MgZnTe2 (Cm) / mBJ / directionally averaged hole effective mass (harmonic mean): 0.460 m₀
SnSi4C5 (P3m1), ε_[11-20] = +1.5%, uniaxial / PBEsol / directionally averaged hole effective mass (harmonic mean): 0.604 m₀ / E_strain: 2.987 meV/atom / applied uniaxial stress (σ > 0 for tension): 5.607 GPa
SbSBr (Pnma), in the SbSI lattice / LDA (remark: doubtful) / directionally averaged hole effective mass (harmonic mean): 2.804 m₀
Zr2GeSiO8 (Imm2) / PBE / directionally averaged hole effective mass (harmonic mean): 1.819 m₀
InPO3 (R3m) / rev-vdW-DF2 / directionally averaged hole effective mass (harmonic mean): 0.821 m₀ / Hill-averaged shear modulus GH: 29.01 GPa / Young's modulus E in the Hill approximation: 78.30 GPa / elastic modulus C11: 146.0 GPa / elastic modulus C12: 41.87 GPa
ZrCoBi (F-43m) / r²SCAN / directionally averaged hole effective mass (harmonic mean): 1.163 m₀
Ba2BiTaO6 (Pmm2) / AM05 (remark: doubtful) / directionally averaged hole effective mass (harmonic mean): 1.092 m₀
ZrSi3O8 (Fmm2) / PBEsol (remark: doubtful) / directionally averaged hole effective mass (harmonic mean): 1.984 m₀
Al5InAsSb5 (Cm) / TPSS (remark: doubtful) / directionally averaged hole effective mass (harmonic mean): 0.171 m₀
PbSrZr2O6 (Cm) / PBE (remark: doubtful) / directionally averaged hole effective mass (harmonic mean): 1.642 m₀
GaAl3AsSb3 (Cm), +1% biaxial strain in the (100) plane / PBE+D3(BJ) / directionally averaged hole effective mass (harmonic mean): 0.125 m₀
SnSiC2 (P63mc), ε_[11-20] = +0.75%, uniaxial / LDA / directionally averaged hole effective mass (harmonic mean): 0.515 m₀
Sr3TeO6 (R-3) / PBE / directionally averaged hole effective mass (harmonic mean): 2.033 m₀
LaLuAl2O6 (I-42m), biaxial ε∥ = +2%, (001) plane / PBE (remark: doubtful) / directionally averaged hole effective mass (harmonic mean): 1.250 m₀
Sn2Zn2S3Se (P3m1) / LDA / directionally averaged hole effective mass (harmonic mean): 0.437 m₀
PbSi4C5 (R3m) / mBJ / directionally averaged hole effective mass (harmonic mean): 0.617 m₀
Mg2Zn3O5 (R3m), ε_[0001] = -1%, uniaxial / vdW-DF-cx / directionally averaged hole effective mass (harmonic mean): 0.805 m₀
LuScSi2O7 (C2) / PBEsol / directionally averaged hole effective mass (harmonic mean): 2.696 m₀ / Hill-averaged shear modulus GH: 69.69 GPa / Young's modulus E in the Hill approximation: 182.6 GPa
cubic perovskite GeTiO3 / PBEsol (remark: doubtful) / directionally averaged hole effective mass (harmonic mean): 1.438 m₀
AlB3N4 (Pmm2) / GLLB-SC (remark: doubtful) / directionally averaged hole effective mass (harmonic mean): 1.154 m₀
Sn5O6 (P21/c), ε_[001] = +1.2%, uniaxial / vdW-DF-cx / directionally averaged hole effective mass (harmonic mean): 0.783 m₀
In4AlPAs4 (Cm), biaxial ε∥ = -1%, (010) plane / r²SCAN / directionally averaged hole effective mass (harmonic mean): 0.128 m₀ / E_strain: 2.119 meV/atom / direction-averaged in-plane stress σip (positive for tension): -1.274 GPa
HgSb4 (P21/c) / PBE (remark: doubtful: the gap is so narrow that the bands may be inverted) / directionally averaged hole effective mass (harmonic mean): 0.291 m₀
Mg2GeSiN4 (Pc) / PBEsol / directionally averaged hole effective mass (harmonic mean): 1.656 m₀ / Hill-averaged shear modulus GH: 93.05 GPa / Young's modulus E in the Hill approximation: 235.2 GPa / Poisson's ratio (Voigt–Reuss–Hill average): 0.264 / longitudinal wave speed cL in a polycrystal: 8.737 km/s